First-principles data

| Crystal | Symmetry | System | Theory | Result |
|---|---|---|---|---|
| tetragonal PTO | P4mm | - | GW (G0W0 from PBE) | theoretical smallest direct gap 3.916 eV |
| Ga3 Pd1 Sr1 | Cmcm | +3% strain along [100], no Poisson relaxation | WC | density of states within about 0.2 eV of the Fermi level 0.313 states/eV per atom |
| Cd4HgSe5 | I-4m2 | +1% biaxial strain in the (100) plane | CHGNet 0.3.0 (machine-learned potential) | volume 30.2 Å³/atom |
| Fe1 Ni1 W6 | Pm-3 | - | SevenNet-l3i5 (machine-learned potential) | volume 15.1 Å³/atom |